HISS run on interstitial O near the interface of SiO2 on Si0.75Ge0.25(110) strained to Si, 3.3 Å into the amorphous SiO2 from interface 1, bonded to 2 Si at charge 0, bonded to 2 Si at charge -2, Fermi level at the VBM of Si0.75Ge0.25, against O2 molecules (remark: one site in one model; not checked against measurements) finished: formation energy (charge 0) = -2.39 eV
RPBE run on Ta diffusion along the Σ5 (210)[001] symmetric tilt grain boundary in bcc Mo (remark: the same calculation in r2SCAN missed its lab check; may depend on the cell's width) finished: activation energy including any defect formation (along [001]) = 2.45 eV, activation energy including any defect formation (along [1-20]) = 3.48 eV, activation energy in the easiest direction minus the bulk's = -1.56 eV, activation energy in the easiest direction minus the bulk's, plus the segregation energy = -1.69 eV
B2GP-PLYP-D3(BJ)//ωB97X-D3(BJ) run on the gas-phase dissociative electron attachment e⁻ + TaF4(NiPr2) → TaF3(NiPr2)⁻ (rearranged) + F (remark: not checked against measurements) finished: thermochemical threshold energy at 0 K = 5.03 eV
transition-state theory on RPBE with rev-vdW-DF2's prefactor run on a single Ge adatom on θ-TaN(0001), with a full layer of NH in the places of the next N (remark: the same calculation in r2SCAN+rVV10 missed its lab check on barriers; an idealized termination) finished: rate per path of hopping in the easiest direction (25 °C) = 130000 s⁻¹, rate per path of hopping in the easiest direction (100 °C) = 4.1e+06 s⁻¹, rate per path of hopping in the easiest direction (250 °C) = 2.2e+08 s⁻¹, rate per path of hopping in the easiest direction (400 °C) = 2e+09 s⁻¹
DFT-r2SCAN run on P substituting for Ti at the coincidence interface of C54 TiSi2(001) with Ta-terminated WC-type TaN(0001), substituting on the most open Ti site, one solute atom per 1.38 nm², matched at 7:19 surface cells, rotated by 4.2°, TaN strained by -1.2% and -1.8%, with a the shortest axis and c the longest (remark: not checked against measurements; an idealized interface, with no sites tried inside the TaN; the host has moments that may be an artifact) finished: segregation energy from a substitutional site in bulk TiSi2 (negative if bound) = -3.43 eV
DFT-HSE06 run on cubic yttrium sesquioxide (space group Ia-3, cubic), nitrogen-nitrogen pair (NO–NO), charge +3, spin 1/2, about C1 symmetry, nucleus: Y with 5 O at 2.15 to 2.31 Å and 1 N at 2.62 Å, 3.35 Å from the atom with the most spin finished: net spin on the atom (in its Voronoi cell) = 0.013 electrons, net s spin on the atom (in its PAW sphere) = 0.002 electrons, net p spin on the atom (in its PAW sphere) = 0.009 electrons, net d spin on the atom (in its PAW sphere) = 0.009 electrons, net f spin on the atom (in its PAW sphere) = 0.002 electrons
DFT-PBEsol run on Pb at the coincidence interface of Mo(001) with TiN(001), one solute atom per 0.79 nm², matched at 8:9 surface cells, rotated by 45°, TiN strained by -0.7% and -0.7% (remark: the same calculation in r2SCAN missed its lab check; an idealized interface, with no sites tried inside the TiN) finished: Rice-Wang change in the work of separation per solute atom (negative if embrittling) (solute on the TiN fracture surface) = 0.38 eV
HSE06 on r2SCAN geometries run on indium zinc oxide (amorphous, 1 In per 2 Zn), O atom (bonded to 2 In and 2 Zn; to 1 In and 3 Zn without the defect; 2.90 Å from the defect) at interstitial H (charge -1; as a hydroxyl; nearest metals Zn at 2.3 Å, Zn at 2.5 Å, In at 2.6 Å, In at 2.6 Å and In at 2.8 Å) (remark: such values missed their lab check; a learned potential made the glass; it may ionize in a larger cell; metals trap two of the electrons, and in HSE06 such forms are almost never as stable as charge +1; includes a lasting rearrangement of the glass) finished: quadrupole coupling C_Q of ¹⁷O = -3.17 MHz